DFT results

When one Cl atom on free-standing monolayer h-BN with a divacancy (at its landing spot on the sheet) is calculated with rev-vdW-DF2 on r²SCAN+rVV10 geometries (remark: bonds of the sheet break open), the net spin moment is 1 μB.
When coplanar C_S–V_S defect pair in 2D 2H-MoS2 (free-standing monolayer) is calculated with DFT-HSE06 (remark: such sites, shapes and spins missed their lab check), the net spin moment (charge -1) is 1 μB, the distance from the C atom to its nearest neighbour, Mo (charge -1) is 1.98 Å, the Bader charge of the C atom (charge -1) is -0.93 e, the net spin moment (charge -2) is 0.0 μB, the distance from the C atom to its nearest neighbour, Mo (charge -2) is 1.92 Å and the Bader charge of the C atom (charge -2) is -0.99 e.
When a Si dangling bond (backed by three C) with added NH2 near the interface of SiO2 on the polar faces of 4H-SiC (0.8 Å deep in 4H-SiC, interface 1, Si-face (0001) 4H-SiC/SiO2) is calculated with DFT-HSE06 (remark: one site in one model; the passivant also bonds to other atoms), the net spin moment (charge state 0) is 0.00 μB.
We ran DFT-HSE06 on O vacancy near the amorphous SiO2/amorphous InGaZnO4 interface (site in the amorphous InGaZnO4 film, 1.3 Å off interface 1, bonds to 1 gallium and 2 indium) (remark: one site in one model) and found that its net spin moment (charge state +2) is 0.00 μB and its shortest distance across the vacancy, In-In (charge state +2) is 3.90 Å.
We ran DFT-HSE06 on a Si dangling bond (backed by two Si and one Ge, a centre of the Pb family) near the interface of SiO2 on Si0.5Ge0.5(001) strained to Si (0.9 Å into the Si0.5Ge0.5 from interface 1) (remark: one site in one model) and found that its net spin moment (charge state +1) is 0.00 μB, its length of the Si atom's shortest bond, to Si (charge state +1) is 2.275 Å and its intrinsic atomic orbital (IAO) charge of the Si atom (charge state +1) is 0.13 e.
When near-interfacial O_i defect in an a-HfO2/a-InGaZn4O7 stack (1.9 Å from interface 1 in a-HfO2, coordinated by 2 Hf and 1 O in the +2 charge state and by 4 Hf in the -2 charge state) is calculated with DFT-HSE06 (remark: one site in one model), the net spin moment (charge state -2) is 0.00 μB, the length of the O atom's shortest bond, to Hf (charge state -2) is 2.111 Å and the intrinsic atomic orbital (IAO) charge of the O atom (charge state -2) is -0.81 e.
When a regular Si-Si bond with added 2 H near the interface of SiO2 on Si(001) (0.2 Å into the amorphous SiO2 from interface 2) is calculated with DFT-HSE06 (remark: one site in one model), the net spin moment (charge state 0) is 0.00 μB.
We ran DFT-HSE06 on an adatom of Pd on free-standing pentagonal monolayer PdSe2 (remark: such sites, shapes and spins missed their lab check) and found that its net spin moment (charge +1) is 1 μB, its net spin moment (charge 0) is 0.0 μB and its net spin moment (charge -1) is 1 μB.
We ran DFT-HSE06 on an N vacancy near the interface of Al0.25Ga0.75N strained in-plane to the GaN(0001) lattice (1.6 Å into the Al0.25Ga0.75N from interface 2, the N face, (000-1), of GaN against Al0.25Ga0.75N, at a site bonded to 1 Al + 3 Ga) (remark: one site in one model) and found that its net spin moment (charge state +2) is 1 μB, its shortest distance across the vacancy, Ga-Ga (charge state +2) is 3.53 Å and its largest Hirshfeld spin of one atom, on Ga (charge state +2) is 0.16 μB.
When Br substitutional at the S site of freestanding single-layer GaS is calculated with DFT-HSE06 (remark: such sites, shapes and spins missed their lab check), the net spin moment (charge -1) is 0.0 μB, the distance from the Br atom to its nearest neighbour, Ga (charge -1) is 2.41 Å and the Bader charge of the Br atom (charge -1) is -0.57 e.
We ran DFT-HSE06 on Ge on In's site beside a vacancy of Se in free-standing monolayer InSe (remark: such sites, shapes and spins missed their lab check) and found that its net spin moment (charge +2) is 1 μB, its distance from the Ge atom to its nearest neighbour, Se (charge +2) is 2.42 Å, its Bader charge of the Ge atom (charge +2) is 0.38 e, its net spin moment (charge +1) is 0.0 μB, its distance from the Ge atom to its nearest neighbour, Se (charge +1) is 2.51 Å and its Bader charge of the Ge atom (charge +1) is 0.28 e.
We ran DFT-HSE06 on an O vacancy with added S near the interface of amorphous Al2O3 on amorphous InGaZnO4 (0.7 Å into the amorphous InGaZnO4 from interface 2) (remark: one site in one model) and found that its net spin moment (charge state 0) is 0.00 μB, its length of the S atom's shortest bond, to Al (charge state 0) is 2.169 Å and its intrinsic atomic orbital (IAO) charge of the S atom (charge state 0) is -0.40 e.
We ran DFT-HSE06 on V_O with added S near the a-Al2O3/a-InGa3Zn2O8 interface (z = 0.3 Å into amorphous InGa3Zn2O8, with z = 0 at interface 1) (remark: one site in one model) and found that its net spin moment (charge state +2) is 0.00 μB, its length of the S atom's shortest bond, to O (charge state +2) is 1.721 Å and its intrinsic atomic orbital (IAO) charge of the S atom (charge state +2) is 0.09 e.
We ran DFT-HSE06 on interstitial H near the Si(001)/HfO2 interface (upper (001) Si/HfO2 face, interface 1, 3.7 Å into Si, bonded to 2 Si (charge +1) or 1 Si (charge -1)) (remark: one site in one model) and found that its net spin moment (charge state 0) is 1 μB, its length of the H atom's shortest bond, to Si (charge state 0) is 1.622 Å, its intrinsic atomic orbital (IAO) charge of the H atom (charge state 0) is -0.11 e and its largest Hirshfeld spin of one atom, on Si (charge state 0) is 0.25 μB.
When In on Se's site in free-standing monolayer 2H-WSe2 is calculated with DFT-HSE06 (remark: such sites, shapes and spins missed their lab check), the net spin moment (charge -1) is 2 μB, the distance from the In atom to its nearest neighbour, W (charge -1) is 3.23 Å and the Bader charge of the In atom (charge -1) is 0.37 e.
When free-standing 2H-MoSe2 monolayer containing Re_Mo beside V_Se is calculated with DFT-HSE06 (remark: the spin is unsure; such sites, shapes and spins missed their lab check), the net spin moment (charge -1) is 2 μB.
We ran DFT-HSE06 on interstitial H near the Si(001)/Si3N4 interface (0.3 Å into the Si from interface 2, bonded to 1 N at charge +1, bonded to 1 N at charge -1) (remark: one site in one model) and found that its net spin moment (charge state +1) is 0.00 μB, its length of the H atom's shortest bond, to N (charge state +1) is 1.027 Å and its intrinsic atomic orbital (IAO) charge of the H atom (charge state +1) is 0.31 e.
When an O vacancy near the interface of Al2O3 on Al0.25Ga0.75N(0001) (1.1 Å into the amorphous Al2O3 from interface 2, the N face, (000-1), of Al0.25Ga0.75N against Al2O3, at a site bonded to 3 Al) is calculated with DFT-HSE06 (remark: one site in one model), the net spin moment (charge state +2) is 0.00 μB and the shortest distance across the vacancy, Al-Al (charge state +2) is 3.91 Å.
When a Si dangling bond (backed by two N and one O) with added NH2 near the interface of Si4O5N2 on Si(001) (z = 1.9 Å into amorphous Si4O5N2, with z = 0 at interface 1) is calculated with DFT-HSE06 (remark: one site in one model), the net spin moment (charge state 0) is 0.00 μB.
When V_O with 2 added F near the a-HfO2/a-InGa3Zn2O8 interface (z = 2.0 Å into amorphous HfO2, with z = 0 at interface 1) is calculated with DFT-HSE06 (remark: one site in one model), the net spin moment (charge state 0) is 0.00 μB.
We ran DFT-HSE06 on an O vacancy near the interface of a HfO2 and SiO2 bilayer on Si(001), HfO2 outermost (0.1 Å deep in a-SiO2 from interface 1 with the top (001) surface of Si, 2-fold Si-coordinated site) (remark: one site in one model) and found that its net spin moment (charge state 0) is 0.00 μB and its shortest distance across the vacancy, Si-Si (charge state 0) is 2.49 Å.
When an O vacancy with added 2 H near the interface of amorphous Al2O3 on bixbyite In2O3(001) (0.0 Å into the bixbyite In2O3 from interface 1) is calculated with DFT-HSE06 (remark: one site in one model; the passivant doesn't stay bonded at the defect; its depth differs with its charge), the net spin moment (charge state +3) is 1 μB and the largest Hirshfeld spin of one atom, on Al (charge state +3) is 0.24 μB.
When a Ga vacancy near the interface of Al2O3 on GaN(0001) (GaN side of interface 1, the Ga-face (0001) of GaN facing Al2O3, 0.8 Å in, 3 N and 1 O neighbours) is calculated with DFT-HSE06 (remark: one site in one model), the net spin moment (charge state -3) is 0.00 μB and the shortest distance across the vacancy, N-N (charge state -3) is 3.46 Å.
We ran DFT-HSE06 on an O vacancy near the SiO2/polar-GaN interfaces (interface 1 between GaN (Ga face, (0001)) and amorphous SiO2, 0.7 Å into the SiO2, mixed site with 2 Ga and 1 Si neighbours) (remark: one site in one model) and found that its net spin moment (charge state +2) is 0.00 μB and its shortest distance across the vacancy, Ga-Ga (charge state +2) is 3.26 Å.